With r2SCAN+rVV10, we obtain for the band of the C-H stretch of CH2 bonded to C and N (mixed with the C-H stretch of CH3 bonded to N; the lower in wavenumber of 2 such; 4 modes per cell) at the reacting site after the step N-H* + Hf(NEtMe)4 → N-Hf(NEtMe)3* + HNEtMe on (0001)-oriented β-Si₃N₄ with 6.0 NH₂ and 6.0 NH surface species per nm² (cell area 1.5 nm²) (remark: the product may have lower forms) a mean length of the stretching bonds of 1.108 Å and a Cartesian force constant between the bond's two atoms (along the bond) of 25.5 eV/Å².

With r2SCAN+rVV10, we obtain for the band of the antisymmetric C-H stretch of CH2 bonded to two C (2 modes per cell) at the reacting site after the step O-H* + SiMe3(NC4H8) → O-SiMe2(NC4H8)* + CH4 on Q³ α-cristobalite SiO₂(101) surface (4.9 SiOH nm⁻²) (cell area 1.6 nm²) (remark: the product may have lower forms) a mean length of the stretching bonds of 1.091 Å and a Cartesian force constant between the bond's two atoms (along the bond) of 30.2 eV/Å².